DFT results

hydroxylated MgO(111) (13.1 bridging OH/nm²), O atom (bonded to O of the surface; accepting 2 H bonds from O) of adsorbed atomic O, surface coverage 1.09 nm⁻² by HSE06 ΔSCF on r²SCAN+rVV10 geometries (remark: not checked against measurements; at best metastable, as a reacted form is lower; less sure, as electrons probably drifted into a level that the hole pulls down) => O 1s BE shift from O with 2 bonded H neighbors in H2O vapor -5.97 eV
bare CoSi2(111), ending in a Si-Co-Si trilayer, O atom (in OH; bonded to H, and to Si of the surface) of reacted EtCOOH (split into C3H5O (on Co and Si) and OH (on Si)), coverage 0.91 per nm² by PBEsol ΔSCF on r²SCAN+rVV10 geometries (remark: not checked against measurements; other products may be lower) => core-level O 1s binding-energy shift (relative to O bonded to H and C in gaseous EtCOOH, after adding the adsorbate-free surface's work function) -3.54 eV
Al2O3 on GaN(0001), O atom (bonded to 4 Al at 1.79 to 2.09 Å; 4.9 Å into the amorphous Al2O3 from the interface at the Ga face (0001) of GaN) in a stack by r²SCAN ΔSCF on HSE06 geometries (remark: atoms' shifts narrowly missed their lab check; one small model of the interface; the glass has partly ordered) => O 1s BE shift (reference: mean peak position inside the amorphous Al2O3 film) 0.24 eV
non-crystalline Ga-Zn oxide of metal composition Ga:Zn = 1:2, O atom (of a hydroxyl; neighbours Zn at 1.93 Å (which has 4 O), Zn at 2.00 Å (4 O); H at 0.973 Å; 0.97 Å from the defect) at interstitial H (charge -1; as a hydroxyl; nearest metals Zn at 2.5 Å, Zn at 2.7 Å, Zn at 2.8 Å, Ga at 2.9 Å and Ga at 3.0 Å) by r²SCAN ΔSCF (remark: a learned potential made the glass; it may ionize in a larger cell; metals trap two of the electrons, and in HSE06 such forms are almost never as stable as charge +1; without the cell's charged background, about 0.2 eV higher per unit of positive charge) => O 1s core-level binding energy shift relative to the O average in the defect-free film 0.47 eV
sinoite (Si2N2O), V_N–O_N, charge -2, atom: O with 2 Si at 1.64 to 1.71 Å, part of the defect by HSE06 ΔSCF on r²SCAN geometries (remark: such values missed their lab check) => binding-energy shift of the O 1s photoemission peak from its position in the defect-free material -3.05 eV
m-phase HfO2(010) film between TiN(001) contacts with 7.5 added oxygen atoms per square nanometer, O atom (bonded to 3 Hf at 2.00 to 2.12 Å; 4.4 Å into the monoclinic HfO2(010) from the electrode's outer plane) in a stack by PBEsol ΔSCF on r²SCAN geometries (remark: atoms' shifts narrowly missed their lab check; one small model of the interface; the shift's zero is unsure by a few tenths of an eV) => O 1s peak shift towards higher binding energy from the average position in monoclinic HfO2(010) at 3 to 5.5 Å from the metal surface -0.28 eV, initial-state O 1s CLS vs. the mean line in m-HfO2(010) 3–5.5 Å from the metal -0.26 eV, final-state contribution to the O 1s core-level shift relative to the mean line 3 to 5.5 Å from the metal in monoclinic HfO2(010) -0.02 eV
amorphous InGaZnO4 cooled from the melt at 270 K/ps, O atom (neighbours Zn at 1.90 Å (which has 4 O), Zn at 1.98 Å (4 O), Zn at 2.01 Å (4 O), Zn at 2.04 Å (4 O); 2.97 Å from the defect) at an O vacancy holding one H (charge +1; as H on metal; the missing O was bonded to 2 In and 2 Zn; nearest metals In at 1.9 Å, In at 2.4 Å, Zn at 2.8 Å, Zn at 2.8 Å and Zn at 3.0 Å) by r²SCAN ΔSCF (remark: not checked against measurements; a learned potential made the glass; without the cell's charged background, about 0.2 eV higher per unit of positive charge) => O 1s core-level binding energy shift relative to the O average in the defect-free film 0.75 eV
amorphous indium gallium zinc oxide with an atomic ratio of In:Ga:Zn = 2:1:1, O atom (neighbours Ga at 1.82 Å (which has 4 O), In at 2.08 Å (5 O), In at 2.23 Å (6 O); 3.39 Å from the defect) at an O vacancy (charge 0; the missing O was bonded to 3 In and 1 Zn; nearest metals Zn at 1.7 Å, In at 1.8 Å, In at 2.2 Å, In at 2.6 Å and Zn at 3.5 Å) by r²SCAN ΔSCF (remark: not checked against measurements; a learned potential made the glass) => O 1s core-level binding energy shift relative to the O average in the defect-free film 0.13 eV
amorphous indium gallium zinc oxide with an atomic ratio of In:Ga:Zn = 2:2:1, O atom (of a hydroxyl; neighbours Ga at 1.99 Å (which has 4 O), In at 2.24 Å (6 O), In at 2.25 Å (6 O); H at 0.988 Å; 0.99 Å from the defect) at interstitial H (charge +1; as a hydroxyl; nearest metals In at 2.6 Å, Ga at 2.6 Å, In at 2.7 Å, Ga at 2.7 Å and Ga at 3.0 Å) by HSE06 ΔSCF on r²SCAN geometries (remark: a learned potential made the glass; without the cell's charged background, about 0.2 eV higher per unit of positive charge) => O 1s core-level binding energy shift relative to the O average in the defect-free film 2.29 eV
clean (100) surface of TiN, O atom (bonded to C, and to Ti of the surface; accepting an H bond from O) of intact adsorbed hexafluoroacetylacetone (enol), surface coverage 0.86 nm⁻² by PBEsol ΔSCF on r²SCAN+rVV10 geometries (remark: not checked against measurements; at best metastable, as a reacted form is lower) => core-level O 1s binding-energy shift (relative to O bonded to C in gaseous Hhfac, after adding the adsorbate-free surface's work function) -4.49 eV
α-Al2O3 in R-3c, rhombohedral, point defect Ge_Al, charge -1, atom: O with 3 Al at 1.79 to 1.90 Å and 1 Ge at 2.08 Å, 2.1 Å from the defect by r²SCAN ΔSCF (remark: such values missed their lab check) => binding-energy shift of the O 1s photoemission peak from its position in the defect-free material -1.34 eV, O 1s BE shift due to initial-state effects, relative to the perfect lattice -0.95 eV, final-state contribution to the O 1s core-level shift relative to the perfect crystal -0.39 eV
ZnO, point defect Pb_Zn, charge 0, atom: O with 4 Zn at 1.98 to 2.00 Å, 3.3 Å from the defect by r²SCAN ΔSCF (remark: such values missed their lab check) => binding-energy shift of the O 1s photoemission peak from its position in the defect-free material 0.10 eV, O 1s BE shift due to initial-state effects, relative to the perfect lattice 0.16 eV, final-state contribution to the O 1s core-level shift relative to the perfect crystal -0.06 eV
HfO2/SiO2 on Si(001), O atom (bonded to 1 Si at 1.60 Å and 2 Hf at 2.09 to 2.23 Å; 0.1 Å into the amorphous HfO2 from the SiO2/HfO2 interface nearest the channel's lower face) in a stack by HSE06 ΔSCF (remark: atoms' shifts narrowly missed their lab check; one small model of the interface; includes this model's interface dipole) => shift in oxygen 1s binding energy from the average for atoms inside the amorphous SiO2 layer atop the channel -0.47 eV
Ge(111)–GeO2 interface, O atom (bonded to 2 Ge at 1.74 Å with an angle of 135°; 5.5 Å into the amorphous GeO2 from the interface) in a stack by HSE06 ΔSCF (remark: atoms' shifts narrowly missed their lab check; one small model of the interface) => O 1s BE shift (reference: mean peak position inside the amorphous GeO2 film) -0.14 eV
structural model 2 of SiO2 on (110)-oriented Si, O atom (bonded to 2 Si at 1.63 Å with an angle of 151°; 3.5 Å from the defect's centre; 0.1 Å into the amorphous SiO2 from the interface) at a Si dangling bond (backed by three Si, a centre of the Pb family) (charge +1; 1.5 Å into the Si from the interface) in a stack by HSE06 ΔSCF (remark: atoms' shifts narrowly missed their lab check; one small model of the interface) => O 1s binding energy shift relative to the average inside the defect-free amorphous SiO2 -0.55 eV
monoclinic HfO2 in P21/c, Au on Hf's site, charge +1, atom: O with 1 Au at 1.98 Å and 2 Hf at 2.10 to 2.13 Å, 2.0 Å from the defect by HSE06 ΔSCF on r²SCAN geometries (remark: such values missed their lab check) => oxygen 1s core-electron binding energy minus its value at the same site in the defect-free lattice 1.11 eV, O 1s core-level shift with respect to the site-averaged pristine bulk value 0.85 eV
adsorbate-free Mo (110) facet, O atom (bonded to H and C, and to Mo of the surface) of intact adsorbed tBuCOOH, surface coverage 0.89 nm⁻² by r²SCAN ΔSCF on r²SCAN+rVV10 geometries (remark: not checked against measurements) => core-level O 1s binding-energy shift (relative to O bonded to H and C in gaseous tBuCOOH, after adding the adsorbate-free surface's work function) -1.77 eV, initial-state part of the O 1s shift (relative to O bonded to H and C in gaseous tBuCOOH, after adding the adsorbate-free surface's work function) 1.32 eV, final-state (screening) part of the O 1s shift (relative to O bonded to H and C in gaseous tBuCOOH, after adding the adsorbate-free surface's work function) -3.09 eV
non-crystalline In-Zn oxide of metal composition In:Zn = 1:3, O atom (neighbours In at 2.04 Å (which has 4 O), Zn at 2.13 Å (5 O), Zn at 2.14 Å (5 O), Zn at 2.15 Å (4 O); 2.78 Å from the defect) at an O vacancy holding one H (charge +1; as H on metal; the missing O was bonded to 1 In and 3 Zn; nearest metals In at 1.9 Å, Zn at 2.0 Å, Zn at 2.0 Å, Zn at 2.3 Å and Zn at 3.4 Å) by LAK ΔSCF on r²SCAN geometries (remark: not checked against measurements; a learned potential made the glass; includes a lasting rearrangement of the glass; without the cell's charged background, about 0.2 eV higher per unit of positive charge) => O 1s core-level binding energy shift relative to the O average in the defect-free film 0.14 eV
Ru(0001) with a quarter monolayer of atomic oxygen adsorbed at hcp hollows in a (2×2) arrangement, O atom (in OS; bonded to S, and to Ru of the surface) of reacted SOCl2 (split into OS (on Ru) and 2 × Cl (on Ru)), surface coverage 0.99 nm⁻² by RPBE ΔSCF on r²SCAN+rVV10 geometries (remark: not checked against measurements; other products may be lower) => O 1s BE shift (after adding the work function of the surface without adsorbates, reference: O attached to S in SOCl2 vapor) -4.02 eV
monoclinic ZrO2 in P21/c, Cd on Zr's site, charge 0, atom: O with 1 O at 1.48 Å and 2 Zr at 2.13 to 2.31 Å, 3.1 Å from the defect by HSE06 ΔSCF on r²SCAN geometries (remark: such values missed their lab check) => oxygen 1s core-electron binding energy minus its value at the same site in the defect-free lattice 2.98 eV, O 1s core-level shift with respect to the site-averaged pristine bulk value 2.73 eV
amorphous indium gallium zinc oxide with an atomic ratio of In:Ga:Zn = 3:1:2, hydroxyl's O at an O vacancy holding two H (charge +2) by HSE06 ΔSCF on r²SCAN geometries (remark: a learned potential made the glass; without the cell's charged background, about 0.2 eV higher per unit of positive charge; some sites include a lasting rearrangement of the glass) => avg. ΔBE(O 1s) (5 sites, vs. mean O BE of the defect-free film) 1.44 eV, XPS binding-energy shift of O 1s from the oxygen average in the defect-free film (lowest value among 5 sites) 1.20 eV, shift in O 1s core-electron binding energy (ΔCEBE) from the O average of the film without defects, maximum of 5 sites 2.17 eV
β-Si3N4 (0001) with surface densities of 6.0 nm⁻² for NH2 and 6.0 nm⁻² for NH, O atom (in C5MoO5; bonded to C; 5.4 Å above the adsorbate-free surface's top heavy atom) of the adsorbed product of the step Mo(CO)6 → Mo(CO)5* + CO, surface coverage 0.67 nm⁻² by HSE06 ΔSCF on r²SCAN+rVV10 geometries (remark: not checked against measurements; the product may have lower forms) => core-level O 1s binding-energy shift (relative to O bonded to C in gaseous hexacarbonylmolybdenum) -3.18 eV
beta-Ga2O3 in C2/m, monoclinic, point defect Pb_Ga, charge +1, on the Ga site with 6 O at 1.94 to 2.07 Å, atom: O with 2 Ga at 1.86 to 1.97 Å and 1 Pb at 2.11 Å, 2.1 Å from the defect by HSE06 ΔSCF on r²SCAN geometries (remark: such values missed their lab check) => oxygen 1s core-electron binding energy minus its value at the same site in the defect-free lattice 0.61 eV, O 1s core-level shift with respect to the site-averaged pristine bulk value 0.38 eV
hydroxylated α-cristobalite SiO2(101) (single silanols, 4.9 OH/nm²), O atom (in C2H6GaO3; bonded to H and O; accepting 2 H bonds from O, donating an H bond to O) of the adsorbed product of the step O-GaMe2* + O3 → O-GaMe(CH2-OOOH)* (earlier: GaMe3 binds at O-H and loses Me as CH4), surface coverage 0.61 nm⁻² by PBEsol ΔSCF on r²SCAN+rVV10 geometries (remark: not checked against measurements; the product may have lower forms) => ΔEB(O 1s) relative to O-bound O in O3 gas -3.08 eV